DFT results

GeSi2O6 in C222, (100) in-plane biaxial strain of +1.2% by r2SCAN meta-GGA -> electron effective mass m* 0.53 m0
alpha-Si3N4 in P31c, -0.5% biaxial strain in the (0001) plane by PBE+D3(BJ) -> electron effective mass m* 0.71 m0 [measured: Si3N4 (amorphous): electron mass = 0.5 m_e (film, approximate value)]
Mo2SSe3, sheet, +1.5% biaxial strain in its plane by r2SCAN meta-GGA -> electron effective mass m* 0.45 m0
PbZnSSe in P3m1 by DFT-LDA -> electron effective mass m* 0.35 m0
Ca3ZnO4 in Pm-3m by revPBE -> electron effective mass m* 0.20 m0
CuPt-ordered In0.5Ga0.5P, in the InAlP2 lattice by r2SCAN meta-GGA -> electron effective mass m* 0.11 m0 [measured: In0.5Ga0.5P (partially ordered, R3m): electron mass = 0.08 m_e (film, from linear shift of interface free-electron to acceptor line in GaAs/In0.5Ga0.5P heterostructure, magneto-photoluminescence)]
CrMoO6, 2D sheet, biaxially strained in plane by -1% by DFT (PBEsol) -> electron effective mass m* 0.91 m0
Al3As2Sb in I-4m2 by MS2 (remark: doubtful) -> electron effective mass m* 0.35 m0
PbSi5N8 in R-3m by DFT (PBE) -> electron effective mass m* 0.29 m0
Pb2TiSnO6 in I4mm, (001) in-plane biaxial strain of +1.5% by DFT (PBE) -> electron effective mass m* 0.71 m0
InSe, sheet, +1.5% biaxial strain in its plane by TPSS -> electron effective mass m* 0.18 m0
SnIn2ZrO6 in R32 by DFT (PBE) -> electron effective mass m* 0.89 m0
WMoS4 in Pm, +2.25% biaxial strain in the (001) plane by GFN1-xTB (tight binding) (remark: doubtful) -> electron effective mass m* 0.69 m0
CdZnSi2O6 in R3 by DFT (PBEsol) -> electron effective mass m* 0.32 m0
YSc2InN4 in P4mm by DFT (PBE) -> electron effective mass m* 0.27 m0
Ag2PdBr4 in P4/mmm, in the K2PdBr4 lattice by RPBE -> electron effective mass m* 0.37 m0
PAsO4 in Pnma, (001) in-plane biaxial strain of -2.4% by PBE+D3(BJ) -> electron effective mass m* 1.13 m0
In5GaTe2Se4, 2D sheet by revPBE -> electron effective mass m* 0.18 m0
In5Ga3Te3Se5 in Cm, -2% [010] uniaxial strain by DFT-LDA (remark: doubtful: the gap is so narrow that the bands may be inverted) -> electron effective mass m* 0.06 m0
KBaZrNbO6 in F-43m, (001) in-plane biaxial strain of +0.8% by DFT (PBEsol) -> electron effective mass m* 0.48 m0
GeBi4Te7 in P-3m1 by rev-vdW-DF2 -> electron effective mass m* 0.11 m0 [measured: electron mass = 0.27 m_e (conductivity mass, strongly degenerate n-type, reflectivity)]
MgCdPb2O4 in P4mm by DFT-LDA -> electron effective mass m* 0.35 m0
Pb3ZrSn2O9 in Cm by DFT (PBEsol) (remark: doubtful) -> electron effective mass m* 0.38 m0
ordered Sn0.25Si0.75O2 in C2/m, (100) in-plane biaxial strain of +0.5% by r2SCAN meta-GGA -> electron effective mass m* 0.39 m0
SrPbZrSnO6 in I-4 by DFT (PBEsol) -> electron effective mass m* 0.42 m0
SiWO5 in Pm, +0.5% biaxial strain in the (001) plane by GLLB-SC (remark: doubtful) -> electron effective mass m* 1.78 m0
Cu2GaAlO4 in C2/m by r2SCAN meta-GGA -> electron effective mass m* 0.55 m0
MgCdZn2Te4 in Cm by GLLB-SC -> electron effective mass m* 0.13 m0
Hf3SnO8 in C222 by r2SCAN meta-GGA -> electron effective mass m* 0.76 m0
Al3PAsSb in Cm by DFT (PBEsol) -> electron effective mass m* 0.32 m0
anduoite (ruthenium diarsenide), -0.75% [010] uniaxial strain by DFT (PBE) -> electron effective mass m* 0.72 m0
Ca2TiSnO6 in P4/mmm, at 9 GPa by DFT (PBE) -> electron effective mass m* 0.62 m0